Computed values

According to HSE06 on r²SCAN+rVV10 geometries, Se-site-doped 2H-MoSe2 (P63/mmc) with an atomic ratio O/(Se + O) of 2.08% (6.7×10²⁰ cm⁻³) (layered bulk crystal, periodic neutral dopants, pristine r2SCAN+rVV10 cell, no SOC) (remark: not checked against measurements) has a band velocity relative to the undoped band's (corrected for the array's band folding, conduction band, at the level that one electron per dopant would reach) of 0.92, a spectral weight kept by the unfolded band (conduction band, at the level that one electron per dopant would reach) of 85 %, a share of the band on O (conduction band, at the level that one electron per dopant would reach) of 0.5 % and a share of the band on the replaced atom before doping (conduction band, at the level that one electron per dopant would reach) of 0.5 %.